Calculated properties

optB88-vdW run on PdGeSi (space group I4mm) finished: density of states within about 0.2 eV of the Fermi level = 0.523 states/eV per atom, mean Fermi velocity = 7.745 10⁵ m/s
HSEsol run on B2 Ga1 N1 Sb2 (space group P3m1), lattice fixed to that of GaB2NAs2 finished: computed band gap = 0.00 eV